- ZnBi2O6 (P-31m, no. 162): r²SCAN+D3(BJ) atomic volume 12.6 A^3/atom